{"compound": "vacuum-separated Hf0.5Zr0.5O2 (001) slab containing 6 cation layers and constructed from the monoclinic structure (space group P21/c)", "system": "1 HCl adsorbed on each side of the slab per 27 Å² cell, alternating Hf and Zr cation planes", "method": "r2SCAN+rVV10", "remark": "not checked against measurements; sensitive to the arrangement of H; the k-mesh can miss a band edge", "electron affinity (from the bulk band edge, face with the higher vacuum level) [eV]": 3.81, "electron affinity (from the bulk band edge, face with the lower vacuum level) [eV]": 3.13}